| Crystal | Symmetry | System | Theory | Remark | Result |
|---|---|---|---|---|---|
| 4H-SiC | P63mc | Sr on C's site, on the 2a site with 4 Si neighbours at a mean 1.89 Å | DD-RSH-CAM | a lower state may be missing | zero phonon line (electron capture at charge +3) 1.69 eV; relaxation energy (electron capture at charge +3) 0.24 eV; mean phonon energy (electron capture at charge +3) 75 meV; lower bound on the Huang Rhys factor (electron capture at charge +3) 3.2; classical barrier to nonradiative capture (electron capture at charge +3) 2.25 eV; emission peak if radiative (electron capture at charge +3) 1.46 eV |
| Ge-I | - | substitutional cobalt dopant | r²SCAN with HSE06 band edges | an unsure finite-size correction; this method missed its lab check on levels | zero phonon line (electron capture at charge 0) 0.54 eV |
| ZrO2 | No. 137 | nickel substitutional on zirconium | r²SCAN with HSE06 band edges | this method missed its lab check on levels | zero phonon line (electron capture at charge -1) 3.40 eV; relaxation energy (electron capture at charge -1) 1.00 eV; mean phonon energy (electron capture at charge -1) 54 meV; lower bound on the Huang Rhys factor (electron capture at charge -1) 18.3; classical barrier to nonradiative capture (electron capture at charge -1) 1.44 eV; emission width at 300 K (electron capture at charge -1) 0.62 eV |
| cubic ZnTe | - | silicon interstitial | r²SCAN+rVV10 with HSE06 band edges | a lower state may be missing | zero phonon line (hole capture at charge +1) 1.18 eV; relaxation energy (hole capture at charge +1) 0.32 eV; mean phonon energy (hole capture at charge +1) 16 meV; lower bound on the Huang Rhys factor (hole capture at charge +1) 19.4; classical barrier to nonradiative capture (hole capture at charge +1) 0.59 eV; emission width at 300 K (hole capture at charge +1) 0.31 eV |
| tungstenite (WS2) | No. 194 | cadmium substitutional on tungsten | DD-RSH-CAM | - | zero phonon line (hole capture at charge -2) 1.10 eV; relaxation energy (hole capture at charge -2) 0.05 eV; emission peak if radiative (hole capture at charge -2) 1.05 eV; emission width at 300 K (hole capture at charge -2) 0.12 eV |
| alpha-Al2O3 | - | iron interstitial | DD-RSH-CAM | a lower state may be missing; this method missed its lab check on levels | zero phonon line (electron capture at charge +3) 6.73 eV; relaxation energy (electron capture at charge +3) 1.37 eV; mean phonon energy (electron capture at charge +3) 93 meV; lower bound on the Huang Rhys factor (electron capture at charge +3) 14.6; classical barrier to nonradiative capture (electron capture at charge +3) 5.26 eV; emission peak if radiative (electron capture at charge +3) 5.36 eV |
| YAG (Y3Al5O12) | No. 230 | tantalum substitutional on aluminum, site 16a, first coordination shell 6 × O, average site–O distance 1.92 Å | DD-RSH-CAM | - | zero phonon line (hole capture at charge +1) 5.71 eV; relaxation energy (hole capture at charge +1) 1.26 eV; mean phonon energy (hole capture at charge +1) 87 meV; lower bound on the Huang Rhys factor (hole capture at charge +1) 14.5; classical barrier to nonradiative capture (hole capture at charge +1) 3.92 eV; emission peak if radiative (hole capture at charge +1) 4.45 eV |
| HfO2 | No. 29 | nitrogen substitutional on oxygen, at the 4a Wyckoff position with 3 Hf + 1 O neighbours, average distance 2.21 Å | DD-RSH-CAM | this method missed its lab check on levels | zero phonon line (electron capture at charge 0) 4.01 eV; relaxation energy (electron capture at charge 0) 1.28 eV; mean phonon energy (electron capture at charge 0) 52 meV; lower bound on the Huang Rhys factor (electron capture at charge 0) 24.4; classical barrier to nonradiative capture (electron capture at charge 0) 1.46 eV; emission peak if radiative (electron capture at charge 0) 2.73 eV |
| h-BN | P63/mmc | Ni on B's site | hybrid DFT (HSE06) | this method missed its lab check on levels | zero phonon line (electron capture at charge 0) 3.03 eV; relaxation energy (electron capture at charge 0) 0.41 eV; mean phonon energy (electron capture at charge 0) 128 meV; classical barrier to nonradiative capture (electron capture at charge 0) 4.17 eV; emission peak if radiative (electron capture at charge 0) 2.62 eV; emission width at 300 K (electron capture at charge 0) 0.54 eV |
| rhombohedral Bi2Te3 | - | chromium interstitial | hybrid DFT (HSE06) | a lower state may be missing; this method missed its lab check on levels | zero phonon line (hole capture at charge +1) 0.46 eV; relaxation energy (hole capture at charge +1) 0.16 eV; mean phonon energy (hole capture at charge +1) 12 meV; lower bound on the Huang Rhys factor (hole capture at charge +1) 13.6; classical barrier to nonradiative capture (hole capture at charge +1) 0.14 eV; emission peak if radiative (hole capture at charge +1) 0.30 eV |
| sinoite (Si2ON2) | - | selenium substitutional on oxygen | DD-RSH-CAM | - | zero phonon line (electron capture at charge +1) 6.51 eV; relaxation energy (electron capture at charge +1) 1.06 eV; mean phonon energy (electron capture at charge +1) 68 meV; classical barrier to nonradiative capture (electron capture at charge +1) 6.97 eV; emission peak if radiative (electron capture at charge +1) 5.45 eV; emission width at 300 K (electron capture at charge +1) 0.68 eV |
| tetragonal rutile SnO2 | - | silicon substitutional on tin | hybrid DFT (HSE06) | - | zero phonon line (electron capture at charge +1) 2.36 eV; relaxation energy (electron capture at charge +1) 1.28 eV; mean phonon energy (electron capture at charge +1) 58 meV; lower bound on the Huang Rhys factor (electron capture at charge +1) 21.9; classical barrier to nonradiative capture (electron capture at charge +1) 0.23 eV; emission peak if radiative (electron capture at charge +1) 1.08 eV |
| C40 MoSi2 | - | iron interstitial | hybrid DFT (HSE06) | an unsure finite-size correction; a lower state may be missing; this method missed its lab check on levels | zero phonon line (electron capture at charge -1) 0.32 eV; relaxation energy (electron capture at charge -1) 0.14 eV; mean phonon energy (electron capture at charge -1) 52 meV; lower bound on the Huang Rhys factor (electron capture at charge -1) 2.8; classical barrier to nonradiative capture (electron capture at charge -1) 0.05 eV |
| 2H-WSe2 | No. 194 | chromium substitutional on tungsten | hybrid DFT (HSE06) | this method missed its lab check on levels | zero phonon line (hole capture at charge -1) 0.96 eV; relaxation energy (hole capture at charge -1) 0.10 eV; mean phonon energy (hole capture at charge -1) 19 meV; lower bound on the Huang Rhys factor (hole capture at charge -1) 5.4; classical barrier to nonradiative capture (hole capture at charge -1) 1.76 eV; emission peak if radiative (hole capture at charge -1) 0.86 eV |
| Dy2O3 | Ia-3 | interstitial Ta | hybrid DFT (HSE06) | a lower state may be missing; an unsure finite-size correction; a charge may not be stable; this method missed its lab check on levels | zero phonon line (hole capture at charge +4) 2.77 eV; relaxation energy (hole capture at charge +4) 1.14 eV; mean phonon energy (hole capture at charge +4) 63 meV; lower bound on the Huang Rhys factor (hole capture at charge +4) 18.2; classical barrier to nonradiative capture (hole capture at charge +4) 0.59 eV; emission peak if radiative (hole capture at charge +4) 1.63 eV |
| c-In2O3 | - | rhodium substitutional on indium, site 8a, first coordination shell 6 × O, average site–O distance 2.18 Å | hybrid DFT (HSE06) | - | zero phonon line (hole capture at charge 0) 1.39 eV; relaxation energy (hole capture at charge 0) 0.66 eV; mean phonon energy (hole capture at charge 0) 62 meV; lower bound on the Huang Rhys factor (hole capture at charge 0) 10.5; classical barrier to nonradiative capture (hole capture at charge 0) 0.20 eV; emission peak if radiative (hole capture at charge 0) 0.73 eV |
| CuAu-ordered GaAlAs2 | - | tin substitutional on arsenic, chemically ordered alloy | hybrid DFT (HSE06) | a lower state may be missing; not checked against measurements | zero phonon line (electron capture at charge 0) 1.34 eV; relaxation energy (electron capture at charge 0) 0.24 eV; mean phonon energy (electron capture at charge 0) 29 meV; lower bound on the Huang Rhys factor (electron capture at charge 0) 8.3; classical barrier to nonradiative capture (electron capture at charge 0) 1.25 eV; emission peak if radiative (electron capture at charge 0) 1.10 eV |
| zinc-blende GeSi | F-43m | Na on Ge's site | r²SCAN with HSE06 band edges | not converged with the cell's size | zero phonon line (hole capture at charge -2) 0.78 eV |
| 3R-MoS2 | - | germanium substitutional on sulfur, site 3a, first coordination shell 3 × Mo, average site–Mo distance 2.40 Å | hybrid DFT (HSE06) | - | zero phonon line (hole capture at charge -2) 0.86 eV; relaxation energy (hole capture at charge -2) 0.12 eV; mean phonon energy (hole capture at charge -2) 24 meV; lower bound on the Huang Rhys factor (hole capture at charge -2) 5.3; classical barrier to nonradiative capture (hole capture at charge -2) 1.09 eV; emission peak if radiative (hole capture at charge -2) 0.74 eV |
| diamond cubic Si | Fd-3m | Y on Si's site | DD-RSH-CAM | not converged with the cell's size; a charge may not be stable; this method missed its lab check on levels | zero phonon line (electron capture at charge 0) 0.56 eV; relaxation energy (electron capture at charge 0) 0.24 eV; mean phonon energy (electron capture at charge 0) 24 meV; lower bound on the Huang Rhys factor (electron capture at charge 0) 10.0; classical barrier to nonradiative capture (electron capture at charge 0) 0.11 eV; emission peak if radiative (electron capture at charge 0) 0.32 eV |
| zinc-blende InP | F-43m | Ru on In's site | r²SCAN+rVV10 with HSE06 band edges | - | zero phonon line (hole capture at charge 0) 0.89 eV; relaxation energy (hole capture at charge 0) 0.17 eV; mean phonon energy (hole capture at charge 0) 26 meV; lower bound on the Huang Rhys factor (hole capture at charge 0) 6.5; classical barrier to nonradiative capture (hole capture at charge 0) 0.74 eV; emission width at 300 K (hole capture at charge 0) 0.23 eV |
| MgZn7Se8 | No. 216 | titanium substitutional on magnesium, chemically ordered alloy | r²SCAN with HSE06 band edges | this method missed its lab check on levels | zero phonon line (hole capture at charge 0) 1.64 eV; relaxation energy (hole capture at charge 0) 0.27 eV; mean phonon energy (hole capture at charge 0) 25 meV; lower bound on the Huang Rhys factor (hole capture at charge 0) 11.0; classical barrier to nonradiative capture (hole capture at charge 0) 1.71 eV; emission width at 300 K (hole capture at charge 0) 0.29 eV |
| In3AlAs4 | No. 215 | cobalt interstitial, chemically ordered alloy | hybrid DFT (HSE06) | a lower state may be missing; a charge may not be stable; this method missed its lab check on levels | zero phonon line (electron capture at charge +2) 0.76 eV |
| cubic Sc2O3 | Ia-3 | Cu on Sc's site, on the 8a site with 6 O neighbours at a mean 2.12 Å | DD-RSH-CAM | this method missed its lab check on levels | zero phonon line (electron capture at charge 0) 5.14 eV; relaxation energy (electron capture at charge 0) 1.48 eV; mean phonon energy (electron capture at charge 0) 70 meV; lower bound on the Huang Rhys factor (electron capture at charge 0) 21.1; classical barrier to nonradiative capture (electron capture at charge 0) 2.26 eV; emission peak if radiative (electron capture at charge 0) 3.66 eV |